{"formula": "AlAsO4", "sg": "Cmmm", "xc": "DFT (PBEsol)", "calculated direct gap E_g,dir [eV]": 1.471}
{"formula": "Na₄ZnAs₂", "sg": "R-3m, #166", "case": "(0001) plane strained biaxially by -2.4%", "xc": "r²SCAN0", "calculated direct gap E_g,dir [eV]": 2.257}
{"formula": "LiHfPtIn", "sg": "F-43m, #216", "xc": "evGW@r²SCAN", "calculated direct gap E_g,dir [eV]": 2.390}
{"formula": "Al₇As₂Sb₅", "sg": "R3m, #160", "case": "ε_[11-20] = -1%, uniaxial", "xc": "HSE06 hybrid DFT", "calculated direct gap E_g,dir [eV]": 1.089, "strain energy E_s [meV per atom]": 0.808, "uniaxial tensile stress (negative in compression) [GPa]": -0.947}